Computed values

With DFT-HSE06, we obtain for Fr2BaZn3F12 (R-3m) a maximum magnitude of the atomic-sphere moment μ(Zn) of 0.21 Bohr magnetons and a maximum magnitude of the atomic-sphere moment μ(F) of 0.15 Bohr magnetons.
With DFT-HSE06, we obtain for KTe2O6 (C2/m) a calculated smallest valence-to-conduction band separation at the same k-point of 2.70 eV, a calculated energy gap including spin-orbit interaction of 2.47 eV and a calculated minimum direct band gap with spin-orbit coupling of 2.69 eV.